* Ir(111)-(2×2) with 0.25 ML of O in fcc sites, surface Ir atom (bonded to H and 9 Ir; 1.2 Å below the adsorbate-free surface's top heavy atom) beside intact adsorbed C2H6, surface coverage 0.98 nm⁻²: r2SCAN ΔSCF on r2SCAN+rVV10 geometries Ir 4f7/2 core-level binding energy relative to EF (calibrated against one experimental peak) 60.20 eV, Ir 4f7/2 CLS relative to the substrate component -0.61 eV, Ir 4f7/2 XPS shift due to initial-state effects, measured from the substrate's own peak -0.61 eV, relaxation contribution to the Ir 4f7/2 chemical shift with respect to the substrate peak 0.00 eV